Simulation summary

We ran transition-state theory on RPBE//r2SCAN+rVV10 on the reaction H* + H* → H2(g) (recombinative desorption) at neighbouring atoms of two dimers in one row (Si-H and Si-H) on H-covered Si(001)-2×1, calculated in a cell of four dimers (1.18 nm² cell) (remark: r2SCAN+rVV10 missed its lab check on barriers) and found that its log10 of the rate constant in s⁻¹ at 400 °C is -1.6, its log10 of the rate constant in s⁻¹ at 600 °C is 2.0, its log10 of the rate constant in s⁻¹ at 800 °C is 4.3 and its log10 of the rate constant in s⁻¹ at 1000 °C is 5.9.
We ran transition-state theory on HSE06-D3(BJ)//r2SCAN+rVV10 on the etch step (*O)2Si(OH)2 + HF(g) + HF(g) → (*O)2SiF(OH) + HF(g) + H2O(g) (HF replacing OH, with a second HF as the proton's relay) on α-quartz SiO2(0001) with 9.7 geminal silanols per nm² (1.44 nm² cell) (remark: r2SCAN+rVV10 missed its lab check on barriers; the products lie above the transition state) and found that its log10 k (k in s⁻¹) at 25 °C, starting from the adsorbed state is -1.0, its log10 k (k in s⁻¹) at 250 °C, starting from the adsorbed state is 4.3 and its log10 k (k in s⁻¹) at 600 °C, starting from the adsorbed state is 7.1.
We ran transition-state theory on HSE06-D3(BJ)//r2SCAN+rVV10 on the reaction P(SiH3)3(g) + Cl* → P(SiH3)2* + SiH3Cl(g) (exchange with a surface group; the two bonds swap partners) at a surface Ge atom next to Ge on Cl-terminated Si(001)-(2×1) (2.36 nm² cell) (remark: not checked against measurements) and found that its log10 k (s⁻¹) for barrier crossing from the adsorbed state, 800 °C is 5.6 and its log10 k (s⁻¹) for barrier crossing from the adsorbed state, 1000 °C is 6.2.